At the r²SCAN level, Y2AuZn (P4/mmm) shows a Bader partial charge averaged over Y sites of 1.62 e, a Bader partial charge averaged over Au sites of -2.01 e and a Bader partial charge averaged over Zn sites of -1.24 e.

At the r²SCAN level, Pd₄ZrMg₅ (P4/mmm, #123) shows a Bader partial charge averaged over Mg sites of 1.54 e, a Bader partial charge averaged over Zr sites of -0.88 e and a Bader partial charge averaged over Pd sites of -1.70 e.